C18H36I20N4 (P-1) by r²SCAN+rVV10 => convex hull distance ΔE_hull 119 meV per atom, cohesive energy Ec 3.60 eV/atom, crystal density 3.57 g/cm^3, formation energy with SOC -0.120 eV/atom
NaLaCdBr6 (P-31c) by r²SCAN+rVV10 shifted to the HSE06 gap => long-wavelength refractive index 1.87, electronic dielectric constant 3.50, n at 589 nm 1.92, static electronic birefringence 0.025, birefringence Δn at 589 nm 0.029, Vd 26